First-principles data

Calculations on the etch step Cl2(g) → Cl (on a further Si) + Cl (on a further Si), with the surface's Si-Si and Si-Si parted, and Si-F formed (the first reaction of Cl2 near the Si-Si back bond of (*Si)SiF3; once the site has reacted with 2 F2) on F-terminated Si(111) (one F per surface Si atom) (simulation box with 1.15 nm² in-plane area) with RPBE//r2SCAN+rVV10 (remark: not checked against measurements; an adsorbed atom starts beneath the surface) yield an E_ads of the reactant (negative if bound) of 0.14 eV.